Computed values

BaSc2Te4 (Pnma) | an optimally tuned hybrid (PBE-based) | tuned short-range Fock exchange fraction α 37.8 % | Wannier spread Ω of the orbital used for tuning 3.47 Å²
Ba3Sb2O3 (P63mc) | an optimally tuned hybrid (PBE-based) | tuned short-range Fock exchange fraction α 28.8 % | Wannier spread Ω of the orbital used for tuning 7.04 Å²